* the reaction Ru(chd)(CO)3* → Ru(CO)3* + chd* on Ru(10-15) precovered with 5.9 O per nm², 1.69 nm² cell, chd: 1,3-cyclohexadiene: r²SCAN+rVV10//rev-vdW-DF2 (remark: the same calculation in rev-vdW-DF2 missed its lab check on clean surfaces' barriers; the barrier may be far too high, as the path may not begin at the reactant's lowest pose; the layer rearranges into a higher form than its reference, and a lower one may exist; the search may have missed a lower arrangement of the layer; the clean surface was searched harder than the layer; DFT didn't follow the whole path; it binds differently on the clean surface; the clean surface's value is doubtful) ΔE_a,app (covered − clean), with gas-phase reference states 2.61 eV
* the reaction SiH(CH3)3* → Si(CH3)3* + H* on Mo(110) precovered with 2.3 (Cp) per nm², 1.75 nm² cell: r²SCAN+rVV10//rev-vdW-DF2 (remark: the same calculation in rev-vdW-DF2 missed its lab check on clean surfaces' barriers; the clean surface's value is doubtful; the clean surface's cell may differ in width) ΔE_a,app (covered − clean), with gas-phase reference states -0.34 eV
* HCOOH(ads) → CHOH(ads) + O(ads) on Me-amd-precovered (2.5 nm⁻²) Ir(111), 1.61 nm² cell, Me-amd: N,N'-dimethylacetamidinate: optB88-vdW//rev-vdW-DF2 (remark: the same calculation in rev-vdW-DF2 missed its lab check on clean surfaces' barriers; it binds differently on the clean surface; the clean surface's cell may differ in width) ΔE_a,app (covered − clean), with gas-phase reference states -0.09 eV